AlRhU (P-62m, hexagonal), Ag_Rh (next to 6 Al and 3 U), sublattice concentration 1/9; HSE06 hybrid DFT (remark: doubtful: it includes the strain energy of another functional's geometry); ΔE_sub: 2.4 eV
Ga5InPAs5 (Pm, monoclinic), Cd_Ga (site 4 of 5), sublattice concentration 1/10; r2SCAN+D3(BJ); ΔE_sub: 1.3 eV
YB (R-3m, rhombohedral), Ga_B, sublattice concentration 1/14; vdW-DF2 (remark: doubtful: it includes the strain energy of another functional's geometry); ΔE_sub: 1.1 eV
Nb2TiSiC4 (P3m1), Ta substituting for Nb (site 2 of 2), 1 in 8; PET-MAD-S 1.6 (machine-learned potential); ΔE_sub: -0.2 eV
CuBSSe (I212121), Ga substituting for B, 1 in 10; r2SCAN meta-GGA; ΔE_sub: -0.9 eV
FeSi-type AlPt, Ir_Al, sublattice concentration 1/32; DFT (PBEsol); ΔE_sub: 3.3 eV
Ni3Pd3Co2 (Cm, monoclinic), Pt_Pd (next to 2 Co, 5 Ni and 5 Pd), sublattice concentration 1/9; vdW-DF2 (remark: doubtful: it includes the strain energy of another functional's geometry); ΔE_sub: -0.2 eV
PdTa (P4/nmm, tetragonal), As_Pd, sublattice concentration 1/16; SG4; ΔE_sub: 0.5 eV
alpha-SrSiO3 (C2/c), Ag substituting for Sr (site 2 of 2), 1 in 6; r2SCAN+D3(BJ)-ATM (remark: doubtful: it includes the strain energy of another functional's geometry); ΔE_sub: 8.5 eV
HfTiS2Se2 (C2/m), P substituting for S, 1 in 12; rVV10; ΔE_sub: 2.3 eV
Na2Te2O7 (Imma), Mg substituting for Na (site 1 of 2), 1 in 8; DFT (PBEsol); ΔE_sub: -1.7 eV
ReSeTe, Sb_Se (site 1 of 2) in a sheet, sublattice concentration 1/12; PET-MAD-S 1.6 (machine-learned potential); ΔE_sub: 1.1 eV